Computed values

Within r²SCAN, bulk SiGe (F-43m) in which 1.56% of the silicon sites are occupied by phosphorus (impurity density 3.7×10²⁰ cm⁻³) (non-SOC calculation, ordered alloy host at its undoped r2SCAN lattice constants, periodic neutral impurity array) (remark: not checked against measurements) is found to have a Fermi energy measured from the bottom of the conduction band of 0.136 eV.